DFT results

Formula & Symmetry & System & Theory & Remark & Result \\
\hline
F-43m CdSe(110) on F-43m NbRuSb(110) & - & - & r2SCAN+rVV10 with HSE06 band edges & - & barrier height for holes going from the film to the substrate -1.38 eV; barrier height for electrons going from the substrate to the film -0.985 eV \\
hexagonal LaZn5(10-10)/cubic Ge(110), lattice match 3 & - & - & r2SCAN+rVV10 with HSE06 band edges & this method failed a lab check: a barrier's change between two metals on one substrate & n-type SBH 0.641 eV; p-type SBH 0.0302 eV \\
TiO2(112) [I41/amd]/tetragonal Sr2TiO4(001) & - & - & r2SCAN+rVV10 & - & work per unit area to separate the interface into two free surfaces 0.845 J/m2; shortest distance across the interface 2.43 angstrom; interfacial dipole energy 1.81 eV \\
bilayer with ZrS2 on top of ZrSeS & - & - & r2SCAN+rVV10 & - & interlayer binding energy per unit area 13.5 meV Å⁻²; interlayer distance d 3.30 angstrom; interface dipole potential step 0.00902 eV \\
Fm-3m KI(110) on C2/m As2Te3(001) & - & - & r2SCAN+rVV10 with HSE06 band edges & - & barrier height for holes going from the film to the substrate -1.76 eV; barrier height for electrons going from the substrate to the film 2.29 eV \\
cubic KCl(100)/cubic LiI(100) & - & - & r2SCAN+rVV10 & - & work per unit area to separate the interface into two free surfaces 0.328 J/m2; shortest distance across the interface 2.82 angstrom; interfacial dipole energy -1.93 eV \\
orthorhombic ordered In0.5Al0.5N & Pna21 & (120) face & r2SCAN & - & surface energy 1.9 J/m2 \\
BP(001) contacted by Ca & - & - & r2SCAN with HSE06 band edges & this method failed a lab check: a barrier's change between two contacts on one III–V crystal; this method failed a lab check: a barrier's change between two nitrides or other such compounds on Si or Ge & n-type SBH 0.641 eV; p-type SBH 1.31 eV \\
cubic CaS(100)/cubic CoAl2O4(100) & - & - & r2SCAN+rVV10 with HSE06 band edges & - & barrier height for holes going from the film to the substrate 0.454 eV; barrier height for electrons going from the substrate to the film -1.24 eV \\
orthorhombic CaSO4(100)/cubic ZrO2(111) & - & - & r2SCAN+rVV10 with HSE06 band edges & - & barrier height for holes going from the film to the substrate -0.682 eV; barrier height for electrons going from the substrate to the film 2.54 eV \\
hexagonal NbAu2(10-11)/antifluorite K2Te(110) & - & - & r2SCAN+rVV10 & - & shortest distance across the interface 2.77 angstrom; interfacial dipole energy 2.21 eV \\
hexagonal AuSn(10-10)/orthorhombic SrSnO3(010) & - & - & r2SCAN+rVV10 & this method failed a lab check: work of separation & work per unit area to separate the interface into two free surfaces 1.15 J/m2 \\